Calculated properties

The (10-10) surface of CoAl6Si2 (P-62m) (ending in Al over Si) was studied in r²SCAN, where its Al surface-atom displacement along the outward normal, referenced to the slab center equals -0.25 angstrom.
Within r²SCAN, the (001) surface of RuB2-type osmium diboride (outermost layer Os, subsurface 2 B) is found to have an Os surface-atom displacement along the outward normal, referenced to the slab center of -0.12 angstrom.
Within r²SCAN, the (100) surface of CoNi5 (C2/m) (ending in 2 Ni over CoNi) is found to have a Ni surface-atom displacement along the outward normal, referenced to the slab center of -0.06 angstrom.
Within r²SCAN+rVV10, the (001) surface of CuInTeS (I2_12_12_1) (outermost layer half a layer of Te, subsurface In) is found to have a Te surface-atom displacement along the outward normal, referenced to the slab center of -0.06 angstrom.
Within r²SCAN+rVV10, the (101) surface of C9H7AgBF4N7 (P2_1/m) (outermost layer 2 F, subsurface F, B, 4 H and 4 C) is found to have a F surface-atom displacement along the outward normal, referenced to the slab center of -0.34 angstrom.
The (100) surface of platinum indium phosphide Pt5InP (P4/mmm) (outermost layer half a layer of Pt2In, subsurface Pt3P) was studied in r²SCAN, where its Pt surface-atom displacement along the outward normal, referenced to the slab center equals -0.26 angstrom and its In surface-atom displacement along the outward normal, referenced to the slab center equals -0.12 angstrom.
Within r²SCAN, the (0001) surface of Zr3C2S (P6_3/mmc) (outermost layer half a layer of S, subsurface Zr) is found to have a S surface-atom displacement along the outward normal, referenced to the slab center of -0.12 angstrom.
The (100) surface of C5H8O5Zn (P2_1/c) (outermost layer H, subsurface H) was studied in r²SCAN+rVV10, where its H surface-atom displacement along the outward normal, referenced to the slab center equals -0.01 angstrom.
The (100) surface of orthorhombic BeSiN2 (Pna21) (ending in BeSiN2 over BeSiN2) was studied in r²SCAN, where its N surface-atom displacement along the outward normal, referenced to the slab center equals -0.04 angstrom, its Be surface-atom displacement along the outward normal, referenced to the slab center equals -0.24 angstrom and its Si surface-atom displacement along the outward normal, referenced to the slab center equals -0.27 angstrom.
Within r²SCAN+U, the (100) surface of rubidium iron oxide Rb8Fe2O7 (P2_1/c) (outermost layer O, subsurface Rb) is found to have an O surface-atom displacement along the outward normal, referenced to the slab center of -0.21 angstrom.
Within r²SCAN, the (0001) surface of europium copper oxide EuCuO2 (R-3m) (outermost layer half a layer of Cu, subsurface O) is found to have a Cu surface-atom displacement along the outward normal, referenced to the slab center of -1.02 angstrom.
Within r²SCAN, the (101) surface of Fe5SiB2 (I4/mcm) (outermost layer half a layer of Si, subsurface Fe) is found to have a Si surface-atom displacement along the outward normal, referenced to the slab center of 0.05 angstrom.
Within r²SCAN, the (11-20) surface of zinc indium gallium oxide Zn2InGaO5 (P6_3/mmc) (outermost layer Zn2InGaO5, subsurface Zn2InGaO5) is found to have a Zn surface-atom displacement along the outward normal, referenced to the slab center of -0.24 angstrom, an In surface-atom displacement along the outward normal, referenced to the slab center of -0.15 angstrom, a Ga surface-atom displacement along the outward normal, referenced to the slab center of -0.14 angstrom and an O surface-atom displacement along the outward normal, referenced to the slab center of 0.02 angstrom.
The (112) surface of Co5Ni2 intermetallic (C2/m) (outermost layer Co5Ni2, subsurface Co5Ni2) was studied in r²SCAN, where its Ni surface-atom displacement along the outward normal, referenced to the slab center equals -0.02 angstrom and its Co surface-atom displacement along the outward normal, referenced to the slab center equals -0.06 angstrom.
The (001) surface of Ti4NiIr3 intermetallic (I4/mmm) (outermost layer half a layer of Ir, subsurface 2 Ti, NiIr, 2 Ti, 2 Ir and 2 Ti) was studied in r²SCAN, where its Ir surface-atom displacement along the outward normal, referenced to the slab center equals -0.38 angstrom.
Within r²SCAN, the (100) surface of L21 Pd2MnIn (outermost layer half a layer of MnIn, subsurface 2 Pd) is found to have a Mn surface-atom displacement along the outward normal, referenced to the slab center of -0.22 angstrom and an In surface-atom displacement along the outward normal, referenced to the slab center of -0.14 angstrom.
The (0001) surface of potassium strontium niobium chloride K2SrNb6Cl18 (R-3) (outermost layer half a layer of Sr, subsurface KCl3) was studied in r²SCAN, where its Sr surface-atom displacement along the outward normal, referenced to the slab center equals -2.12 angstrom.
The (10-12) surface of magnesium cadmium oxide Mg2CdO3 (P-3m1) (outermost layer Mg2CdO3, subsurface Mg2CdO3) was studied in r²SCAN, where its Mg surface-atom displacement along the outward normal, referenced to the slab center equals -0.10 angstrom and its Cd surface-atom displacement along the outward normal, referenced to the slab center equals 0.13 angstrom.
The (010) surface of silver zinc indium sulfide Ag2ZnIn2S5 (Cm) (outermost layer Ag2ZnIn2S5, subsurface Ag2ZnIn2S5) was studied in r²SCAN, where its Zn surface-atom displacement along the outward normal, referenced to the slab center equals -0.61 angstrom, its In surface-atom displacement along the outward normal, referenced to the slab center equals -0.48 angstrom and its Ag surface-atom displacement along the outward normal, referenced to the slab center equals -0.47 angstrom.
The (110) surface of L12 Ni3Pt (outermost layer half a layer of Ni, subsurface NiPt) was studied in r²SCAN, where its Ni surface-atom displacement along the outward normal, referenced to the slab center equals -0.23 angstrom.
The (100) surface of B-type scandium sesquioxide (C2/m) (outermost layer half a layer of O, subsurface ScO) was studied in r²SCAN, where its O surface-atom displacement along the outward normal, referenced to the slab center equals -0.26 angstrom.
Within r²SCAN, the (001) surface of titanium niobium carbide Ti4NbC4 (I4/m) (outermost layer Ti4NbC4, subsurface Ti4NbC4) is found to have a Ti surface-atom displacement along the outward normal, referenced to the slab center of -0.07 angstrom, a C surface-atom displacement along the outward normal, referenced to the slab center of 0.07 angstrom and a Nb surface-atom displacement along the outward normal, referenced to the slab center of -0.17 angstrom.
Within r²SCAN, the (110) surface of Sc5Ge2Te2 (Cmce) (outermost layer half a layer of Sc, subsurface Sc and Ge) is found to have a Sc surface-atom displacement along the outward normal, referenced to the slab center of -0.18 angstrom.
The (20-1) surface of barium vanadium oxide Ba3V4O13 (C2/c) (outermost layer O, subsurface O and VO3) was studied in r²SCAN, where its O surface-atom displacement along the outward normal, referenced to the slab center equals 0.23 angstrom.
Within r²SCAN, the (101) surface of FeN2 (iron pernitride) (Pnnm) (outermost layer N, subsurface Fe) is found to have a N surface-atom displacement along the outward normal, referenced to the slab center of 0.24 angstrom.
Within r²SCAN, the (010) surface of lanthanum tantalum oxide LaTa3O9 (Pnma) (outermost layer half a layer of LaO3, subsurface 2 O) is found to have a La surface-atom displacement along the outward normal, referenced to the slab center of -0.10 angstrom.
Within r²SCAN+rVV10, the (110) surface of rocksalt mercury(II) telluride (outermost layer HgTe, subsurface HgTe) is found to have a Hg surface-atom displacement along the outward normal, referenced to the slab center of -0.17 angstrom and a Te surface-atom displacement along the outward normal, referenced to the slab center of 0.01 angstrom.
The (100) surface of NbSiP (P4/nmm) (outermost layer NbSiP, subsurface NbSiP) was studied in r²SCAN, where its Nb surface-atom displacement along the outward normal, referenced to the slab center equals -0.17 angstrom, its Si surface-atom displacement along the outward normal, referenced to the slab center equals 0.07 angstrom and its P surface-atom displacement along the outward normal, referenced to the slab center equals -0.24 angstrom.
The (110) surface of scandium zirconium molybdenum oxide ScZrMoO6 (P4_2nm) (outermost layer O, subsurface 2 O) was studied in r²SCAN+U, where its O surface-atom displacement along the outward normal, referenced to the slab center equals 0.09 angstrom.
Within r²SCAN, the (001) surface of lanthanum ruthenium silicide La3RuSi3 (C2/m) (outermost layer LaSi, subsurface La) is found to have a La surface-atom displacement along the outward normal, referenced to the slab center of 0.06 angstrom and a Si surface-atom displacement along the outward normal, referenced to the slab center of -0.16 angstrom.
The (111) surface of barium lanthanum tantalum oxide Ba2LaTaO6 (P2_1/c) (outermost layer 2 O, subsurface 2 O and O) was studied in r²SCAN, where its O surface-atom displacement along the outward normal, referenced to the slab center equals -0.45 angstrom.
Within r²SCAN+U, the (01-2) surface of Na2Ni(SeO4)2·2H2O (P-1) (outermost layer H, subsurface H, 2 O and Na) is found to have a H surface-atom displacement along the outward normal, referenced to the slab center of -0.19 angstrom.